Compound & Space group & Case & experiment & Functional & Result \\
\hline
Zr3B3N & Cmcm & spin-orbit: if heavy & - & r2SCAN meta-GGA & ρ_ph(300 K) along the best-conducting direction (r2SCAN, SOC-corrected where applicable) 36.66 uOhm cm; resistivity anisotropy ρ_max/ρ_min (r2SCAN, with any spin-orbit correction) 1.64; phonon-limited resistivity at 77 K from the Ziman formula (r2SCAN, including any spin-orbit correction) 4.08 uOhm cm; temperature coefficient of the phonon-limited resistivity at 300 K (r2SCAN, with any spin-orbit correction) 0.442 % per K; τ_Drude (300 K, r2SCAN, SOC-corrected where applicable) 9.8 fs; ħω_p (r2SCAN, incl. any SOC correction) 3.34 eV \\
LuZrPd6 & Fm-3m & - & - & r2SCAN meta-GGA & formation energy per atom -0.90 eV/atom \\
BaW6O12 & R-3, #148 & - & - & r2SCAN meta-GGA & magnetic moment per atom 0.00 μ_B/atom \\
SrIrO3 & Cmcm, #63 & - & - & HSE06 hybrid DFT & formation energy per atom -1.67 eV/atom \\
hexagonal Gd2O3 & P-3m1, #164 & - & - & r2SCAN meta-GGA & largest atom-resolved magnetic moment 6.84 μB; saturation magnetic polarisation J_s 0.00 T; ferromagnetic stabilization energy relative to the lowest competing magnetic order -5 meV per magnetic atom \\
Na2SbBr5 & P-1, #2 & - & - & DD-RSH-CAM with spin-orbit coupling & calculated energy by which the lowest direct gap exceeds the band gap with the DD-RSH-CAM functional 0.00 eV \\
TiV2C3 & P-3m1 & spin-orbit: if heavy & - & r2SCAN meta-GGA & α²F-weighted log-average phonon energy from r2SCAN, including any correction for SOC 32.0 meV; intrinsic London penetration depth from r²SCAN, with any correction for spin-orbit coupling 61 nm; clean-limit coherence length (r2SCAN, with any SOC correction) 21 nm; superconducting gap variation across the Fermi surface (r2SCAN, SOC-corrected where applicable) 39 %; product λ⟨ω²⟩ of EPC constant and mean square phonon frequency in r2SCAN, with any SOC correction 1423 meV² \\
In3AlN4 & I-42m, #121 & (102) surface plane & - & r2SCAN+rVV10 & E_surf 1.93 J m⁻² \\
MoO2Cl2 & Cc, #9 & - & MoO2Cl2 (phase not stated): formation enthalpy = -732.1 kJ/mol (298 K) & r2SCAN meta-GGA & formation energy per atom -1.63 eV/atom \\
BiHgSbS4 & C2/m, #12 & - & - & HSE06 hybrid DFT & assured electron density-of-states effective mass (HSE06) 0.42 m₀; minimum vertical separation between the two lowest conduction bands near the CBM (HSE06, up to 5 eV) 0.55 eV; HSE06 electron effective mass averaged in the layer plane 0.43 m₀ \\
Tl2PbBi2 & I4mm, #107 & - & - & r2SCAN+rVV10 & plasma frequency along the a axis 7.15 eV; b-axis plasma energy ħω_p 7.15 eV; ħω_p,c 5.26 eV; largest plasma energy ħω_p along any direction 7.15 eV \\
LiGaTi2O6 & Cm, #8 & - & - & DFT (PBEsol) & magnetic moment per atom 0.00 μ_B/atom \\